Calculated properties

Within HSE06-D3(BJ) on r2SCAN+rVV10 geometries, one CH4 molecule on suspended graphene with a pore of one removed hexagon (six atoms) (remark: r2SCAN+rVV10 missed its lab check on the few such cases measured; one such state, which may not be the lowest) is found to have a relative energy of the dissociated chemisorbed state (free-gas reference) of -8.72 eV.
one Ar atom on free-standing monolayer H-phase MoSe2 with a single Se → O substitution in the upper Se layer was studied in r2SCAN+rVV10 (remark: r2SCAN+rVV10 missed its lab check on the few such cases measured; bonds of the sheet break open; new bonds form within the sheet), where its ΔETS for permeation (vs. free gas) equals 8.50 eV.